r²SCAN predicts that Ca2LaPaO6 [R3] has a mean atomic volume of 15.7 A^3/atom.
r²SCAN predicts that the 237Np Mössbauer parameters of K2Rh2NpS6 [C2/m] has an isomer shift (IS) at the Np site relative to NpAl2 of -6 mm/s.
r2SCAN+U+rVV10 gives Fr3Fe2Cl8 [C2/m] a B0 of 17 GPa.
r²SCAN predicts that Ba2Sr6PdPt [Fm-3m] has a magnetic moment per atom of 0.06 μB/atom.
r2SCAN+rVV10 predicts that KTl2InCl6 [R-3] has a potassium electric field gradient (Vzz) of 1.60 ×10²¹ V/m², a (Vxx − Vyy)/Vzz at the K site of 0.00, a magnitude of the K quadrupole coupling constant of 2.33 MHz, a highest-frequency K NQR line of 1.17 MHz, a thallium electric field gradient (Vzz) of 2.88 ×10²¹ V/m² and a (Vxx − Vyy)/Vzz at the Tl site of 0.00.
r2SCAN+rVV10 gives PmYCl3 [C2/m] an electron effective mass along b of 0.98 m₀, an effective electron mass at 7° to the c direction of 1.6 m₀ and an effective mass of electrons at an angle of 7° to the normal of the (100) plane of 9.6 m₀.
r²SCAN gives Au2MnGe [Pmma] a N(EF) of 0.35 per eV per atom.
r²SCAN predicts that TaNb [Fd-3m] has a N(EF) of 1.32 per eV per atom.
r²SCAN gives Hf3B3C [Cmcm] a σ_abs/V for a small spherical nanoparticle in water at λ = 400–700 nm of 12 μm²/μm³ and a σ_abs/V for a small spherical nanoparticle in water at λ = 700–1350 nm of 5.0 μm²/μm³.
r2SCAN+rVV10 gives CuAsTe3 [Cmc2_1] a B0 of 52 GPa.
r2SCAN+rVV10 gives S [C222_1] a VB1–VB2 splitting of 0.83 eV.
r2SCAN+rVV10 predicts that CsCeZnTe3 [Cmcm] has an electron effective mass of 16.00 m₀.
r2SCAN+rVV10 gives Rb2TiBr2Cl4 [I4/mmm] a closest Ti–Cl contact distance of 2.34 angstrom, a closest Ti–Br contact distance of 2.52 angstrom and a closest Rb–Br contact distance of 3.55 angstrom.
r²SCAN gives Ti4Pt2O [Fd-3m] an average Bader volume of Ti of 10.1 Å^3, an average Bader volume of Pt of 24.5 Å^3 and an average Bader volume of O of 10.5 Å^3.
r²SCAN predicts that Ti2V4In3N3 [C2/c] has a formation enthalpy of -0.91 eV per atom.
r2SCAN+rVV10 predicts that RbYSeS [P63mc] has a S 3p-band center vs. VBM (occupied states) of -1.74 eV.
r²SCAN predicts that Hf2Zr3Co2 [C2/m] has a magnitude of the Co quadrupole coupling constant of 66.2 MHz and a highest-frequency Co NQR line of 14.0 MHz.
r²SCAN predicts that Ba3Sr2Pd3 [Cm] has a number of electrons in occupied 5p states per Ba atom of 6.0, a band center ε_5p − EF of occupied Ba states of -14.13 eV, a number of electrons in occupied 4d states per Pd atom of 9.7 and a band center ε_4d − EF of occupied Pd states of -2.73 eV.
r²SCAN predicts that ZrPd2Pt8 [C2/m] has a DOS(EF) (with SOC) of 1.10 per eV per atom.
r²SCAN gives Mg8Pd2Sn3 [Cmmm] an ε2 at 3 eV excluding the intraband (Drude) term of 12 and an ε2 at 5 eV excluding the intraband (Drude) term of 3.5.
r2SCAN+rVV10 gives K2ThS3 [C2/m] a S 3p-band center vs. VBM (occupied states) of -0.89 eV.
HSE gives Al2SnCl8 [C2/c] a calculated bandgap energy of 4.99 eV.
r²SCAN gives La2MgGeO6 [R-3] a lanthanum electric field gradient (Vzz) of 7.63 ×10²¹ V/m², a (Vxx − Vyy)/Vzz at the La site of 0.00, a magnitude of the La quadrupole coupling constant of 38.0 MHz, a highest-frequency La NQR line of 8.14 MHz, a magnesium electric field gradient (Vzz) of 0.28 ×10²¹ V/m² and a (Vxx − Vyy)/Vzz at the Mg site of 0.00.
r2SCAN+U+rVV10 predicts that KAgMoBr6 [C2/c] has a potassium electric field gradient (Vzz) of -1.16 ×10²¹ V/m², a (Vxx − Vyy)/Vzz at the K site of 0.12, a magnitude of the K quadrupole coupling constant of 1.68 MHz, a highest-frequency K NQR line of 0.844 MHz, a silver electric field gradient (Vzz) of -9.10 ×10²¹ V/m² and a (Vxx − Vyy)/Vzz at the Ag site of 0.06.